[ωB97X-D3(BJ)] gaseous C6H5I⁺, doublet, cation of: iodobenzene: C-I bond length = 2.004 Å, shortest C-C bond length = 1.370 Å, longest C-C bond length = 1.423 Å, C-H bond length = 1.083 Å